Formula & System & Functional & Result \\
\hline
w-GaN:Sc with Sc at 41.7% of cation sites & stress-free, one quasi-random Ga28Sc20N48 cell, uniform polarization reversal through the layered hexagonal structure & r²SCAN+rVV10 & spontaneous polarization (half the charge switched along c) 111.4 μC/cm²; mean travel of the anions relative to the cations 1.141 Å; effective charge of an anion over its travel -3.04 e \\
wurtzite Al0.67Sc0.33N with Gd on 4.17% of the cation sites & stress-free, one quasi-random Al30Sc16Gd2N48 cell, uniform polarization reversal through the layered hexagonal structure & DFT-r2SCAN & spontaneous polarization (half the charge switched along c) 107.2 μC/cm² \\
w-Al$_{0.75}$Sc$_{0.25}$N:Y with Y at 8.33% of cation sites & (0001) film at 0% biaxial strain, one quasi-random Al32Sc12Y4N48 cell, uniform polarization reversal through the layered hexagonal structure & DFT-PBEsol & spontaneous polarization (half the charge switched along c) 107.0 μC/cm² \\
wurtzite ZnO with Mg on 50% of the cation sites & (0001) film at -2% biaxial strain, one quasi-random Zn24Mg24O48 cell, uniform polarization reversal through the layered hexagonal structure & DFT (LDA) & spontaneous polarization (half the charge switched along c) 92.0 μC/cm² \\
w-AlN:Sc with Sc at 41.7% of cation sites & (0001) film at 0% biaxial strain, one quasi-random Al28Sc20N48 cell, uniform polarization reversal through the layered hexagonal structure & DFT-PBEsol & spontaneous polarization (half the charge switched along c) 98.3 μC/cm² \\
wurtzite AlN with Sc on 16.7% of the cation sites & stress-free, one quasi-random Al40Sc8N48 cell, uniform polarization reversal through the layered hexagonal structure & DFT-PBEsol & spontaneous polarization (half the charge switched along c) 122.3 μC/cm² \\
wurtzite AlN with substitutional Mg (8.33% of cations) and substitutional O (8.33% of anions) & stress-free, one quasi-random Al44Mg4N44O4 cell, uniform polarization reversal through the layered hexagonal structure & DFT (LDA) & spontaneous polarization (half the charge switched along c) 129.6 μC/cm² \\
wurtzite Ga$_{0.75}$Sc$_{0.25}$N:O with 6.25% anion-site substitution and 2.08% of cation sites vacant for charge compensation & stress-free, one quasi-random Ga35Sc12N45O3 cell, uniform polarization reversal through the layered hexagonal structure & DFT-PBEsol & spontaneous polarization (half the charge switched along c) 117.1 μC/cm² \\
wurtzite-type ZnO containing Sc at 4.17% of cation sites and charge-balancing cation vacancies at 2.08% of cation sites & stress-free, one quasi-random Zn45Sc2O48 cell, uniform polarization reversal through the layered hexagonal structure & DFT-PBEsol & spontaneous polarization (half the charge switched along c) 83.2 μC/cm² \\
w-GaN:B with B at 16.7% of cation sites & (0001) film at +3% biaxial strain, one quasi-random Ga40B8N48 cell, uniform polarization reversal through the layered hexagonal structure & DFT-PBEsol & spontaneous polarization (half the charge switched along c) 134.2 μC/cm² \\
w-GaN:Y with Y at 8.33% of cation sites & stress-free, one quasi-random Ga44Y4N48 cell, uniform polarization reversal through the layered hexagonal structure & DFT (LDA) & spontaneous polarization (half the charge switched along c) 129.5 μC/cm² \\
w-AlN:Gd with Gd at 8.33% of cation sites & (0001) film at -3% biaxial strain, one quasi-random Al44Gd4N48 cell, uniform polarization reversal through the layered hexagonal structure & r²SCAN+rVV10 & spontaneous polarization (half the charge switched along c) 142.4 μC/cm²; mean travel of the anions relative to the cations 1.289 Å; effective charge of an anion over its travel -2.90 e \\
w-AlN:Y with Y at 4.17% of cation sites & stress-free, one quasi-random Al46Y2N48 cell, uniform polarization reversal through the layered hexagonal structure & DFT (LDA) & spontaneous polarization (half the charge switched along c) 132.5 μC/cm² \\
wurtzite AlN with B on 16.7% of the cation sites, with the dopants filling adjacent basal planes in turn & stress-free, Al40B8N48 cell, uniform polarization reversal through the layered hexagonal structure & DFT (LDA) & spontaneous polarization (half the charge switched along c) 146.5 μC/cm² \\
w-ZnO:Mg with Mg at 16.7% of cation sites & (0001) film at -3% biaxial strain, one quasi-random Zn40Mg8O48 cell, uniform polarization reversal through the layered hexagonal structure & DFT-PBEsol & spontaneous polarization (half the charge switched along c) 97.4 μC/cm² \\
w-GaN:B with B at 8.33% of cation sites & (0001) film at -2% biaxial strain, one quasi-random Ga44B4N48 cell, uniform polarization reversal through the layered hexagonal structure & DFT-r2SCAN & spontaneous polarization (half the charge switched along c) 145.4 μC/cm² \\
w-GaN:Sc with Sc at 25% of cation sites & stress-free, one quasi-random Ga36Sc12N48 cell, uniform polarization reversal through the layered hexagonal structure & r²SCAN+rVV10 & spontaneous polarization (half the charge switched along c) 121.4 μC/cm²; mean travel of the anions relative to the cations 1.212 Å; effective charge of an anion over its travel -3.00 e \\
wurtzite-type AlN with Y substituting 25% of the cations in c-axis-oriented columns & stress-free, Al36Y12N48 cell, uniform polarization reversal through the layered hexagonal structure & r²SCAN+rVV10 & spontaneous polarization (half the charge switched along c) 112.4 μC/cm²; mean travel of the anions relative to the cations 1.120 Å; effective charge of an anion over its travel -2.99 e \\
w-AlN:Y with Y at 16.7% of cation sites & (0001) film at -3% biaxial strain, one quasi-random Al40Y8N48 cell, uniform polarization reversal through the layered hexagonal structure & DFT-r2SCAN & spontaneous polarization (half the charge switched along c) 136.1 μC/cm² \\
w-Al$_{0.67}$Sc$_{0.33}$N:B with B at 2.08% of cation sites & stress-free, one quasi-random Al31Sc16BN48 cell, uniform polarization reversal through the layered hexagonal structure & DFT-r2SCAN & spontaneous polarization (half the charge switched along c) 110.4 μC/cm² \\
wurtzite Al0.75Sc0.25N with B on 12.5% of the cation sites & stress-free, one quasi-random Al30Sc12B6N48 cell, uniform polarization reversal through the layered hexagonal structure & DFT-r2SCAN & spontaneous polarization (half the charge switched along c) 115.3 μC/cm² \\
wurtzite AlN with Ga on 8.33% of the cation sites & stress-free, one quasi-random Al44Ga4N48 cell, uniform polarization reversal through the layered hexagonal structure & DFT-r2SCAN & spontaneous polarization (half the charge switched along c) 135.0 μC/cm² \\
wurtzite GaN with Y on 41.7% of the cation sites & stress-free, one quasi-random Ga28Y20N48 cell, uniform polarization reversal through the layered hexagonal structure & DFT-PBEsol & spontaneous polarization (half the charge switched along c) 99.7 μC/cm² \\
w-GaN:Sc with Sc at 50% of cation sites & (0001) film at 0% biaxial strain, one quasi-random Ga24Sc24N48 cell, uniform polarization reversal through the layered hexagonal structure & DFT-PBEsol & spontaneous polarization (half the charge switched along c) 101.0 μC/cm² \\